- Hf-site Ge near the a-HfO$_{2}$/a-SiO$_{2}$ interface, 0.1 Å into the amorphous HfO2 from interface 2, at a site bonded to 7 O, Fermi level at the VBM of amorphous HfO2, against Ge and hcp Hf: r²SCAN (remark: one site in one model; includes a wider rearrangement of the stack; not converged with the cell's size; not checked against measurements) E$_{form}$(q = -2) 11.17 eV